Cu1 Pt1 Ti1 Zn1 in F-43m, #216 by r2SCAN => electrons per atom (filled shells, Zn 3d) 10, band centre from the Fermi level (filled shells, Zn 3d) -7.39 eV
Co1 Cu2 O24 P6 Ti3 in P1, #1 by r2SCAN+U => electrons per atom (filled shells, P 3p) 1.0, band centre from the valence band top (filled shells, P 3p) -6.54 eV, electrons per atom (filled shells, O 2p) 5.0, band centre from the valence band top (filled shells, O 2p) -4.34 eV
Mn1 Pd12 Sn3 in P4/mmm, #123 by r2SCAN => electrons per atom (filled shells, Mn 3d) 5.4, band centre from the Fermi level (filled shells, Mn 3d) -2.88 eV, electrons per atom (filled shells, Pd 4d) 9.4, band centre from the Fermi level (filled shells, Pd 4d) -2.69 eV, electrons per atom (filled shells, Sn 5s) 1.4, band centre from the Fermi level (filled shells, Sn 5s) -7.58 eV
Ca1 In5 Rh2 in Immm, #71 by r2SCAN => electrons per atom (filled shells, Rh 4d) 8.5, band centre from the Fermi level (filled shells, Rh 4d) -2.20 eV, electrons per atom (filled shells, In 5s) 1.1, band centre from the Fermi level (filled shells, In 5s) -5.68 eV, electrons per atom (filled shells, In 5p) 2.1, band centre from the Fermi level (filled shells, In 5p) -3.17 eV
Ti5ON4 in Immm by r2SCAN => electrons per atom (filled shells, Ti 3d) 2.5, band centre from the Fermi level (filled shells, Ti 3d) -3.90 eV, electrons per atom (filled shells, O 2p) 5.0, band centre from the Fermi level (filled shells, O 2p) -7.58 eV, electrons per atom (filled shells, N 2p) 4.2, band centre from the Fermi level (filled shells, N 2p) -5.67 eV
Cs8CmO6 in P-1, #2 by r2SCAN+rVV10 => electrons per atom (filled shells, Cs 5p) 5.9, band centre from the valence band top (filled shells, Cs 5p) -9.09 eV, electrons per atom (filled shells, Cm 6d) 1.5, band centre from the valence band top (filled shells, Cm 6d) -2.09 eV, electrons per atom (filled shells, Cm 5f) 6.9, band centre from the valence band top (filled shells, Cm 5f) -1.63 eV
Au1 Co1 Sc2 in P4/mmm, #123 by r2SCAN => electrons per atom (filled shells, Sc 3d) 1.9, band centre from the Fermi level (filled shells, Sc 3d) -1.96 eV, electrons per atom (filled shells, Co 3d) 7.8, band centre from the Fermi level (filled shells, Co 3d) -2.02 eV, electrons per atom (filled shells, Au 5d) 9.6, band centre from the Fermi level (filled shells, Au 5d) -5.24 eV
Hf3Ti3In2 in Immm by r2SCAN => electrons per atom (filled shells, Hf 5d) 3.1, band centre from the Fermi level (filled shells, Hf 5d) -1.63 eV, electrons per atom (filled shells, Ti 3d) 2.8, band centre from the Fermi level (filled shells, Ti 3d) -1.26 eV, electrons per atom (filled shells, In 5s) 1.1, band centre from the Fermi level (filled shells, In 5s) -6.20 eV
Bi2 Pb1 Rb2 in C2/m, #12 by r2SCAN+rVV10 => electrons per atom (filled shells, Bi 6s) 1.8, band centre from the valence band top (filled shells, Bi 6s) -10.39 eV, electrons per atom (filled shells, Bi 6p) 3.7, band centre from the valence band top (filled shells, Bi 6p) -1.74 eV
Fe4 Pd15 Sb1 in P4/mmm, #123 by r2SCAN => electrons per atom (filled shells, Sb 5p) 3.1, band centre from the Fermi level (filled shells, Sb 5p) -4.92 eV
CrZrSe3 in R-3 by r2SCAN => electrons per atom (filled shells, Cr 3d) 4.7, band centre from the Fermi level (filled shells, Cr 3d) -2.65 eV, electrons per atom (filled shells, Zr 4d) 2.8, electrons per atom (filled shells, Se 4p) 4.6, band centre from the Fermi level (filled shells, Se 4p) -3.68 eV
Cu2 Gd1 O4 in C2/c, #15 by r2SCAN => electrons per atom (filled shells, O 2p) 5.0, band centre from the valence band top (filled shells, O 2p) -3.47 eV